{"formula": "amorphous InGaZnO4", "case": "Ga atom (bonded to 5 O at 1.84 to 2.02 Å), defect-free, quenched sample 4", "xc": "LAK on r²SCAN geometries", "remark": "such values missed their lab check; a learned potential made the glass", "⁷¹Ga quadrupole coupling C_Q (eQV_zz/h) [MHz]": -14.9}